First-principles data

formula, space group, theory, mean atomic volume [A^3/atom]
ordered Na0.5Li0.5H2N, "Fdd2, #43", PET-MAD-S 1.6 (machine-learned potential), 9